r2SCAN+U predicts that VNbO4 (space group P21/c, No. 14) has an absolute value of eQV_zz/h at the vanadium nucleus of 9.10 MHz and a V NQR frequency ν_NQR (highest line) of 1.87 MHz.
r2SCAN+rVV10 predicts that CuGdRbSe3 (space group Cmcm, No. 63) has an electronic density of states at the Fermi level N(E_F) of 0.57 per eV per atom.
r²SCAN predicts that Sc3S4 (space group C2/m, No. 12) has an elastic modulus c46 of 5.2 GPa.
r2SCAN+rVV10 predicts that Y6InSi2Te3 (space group C2/m) has a mean ε2 over 800–2500 nm (interband only, no Drude term) of 18.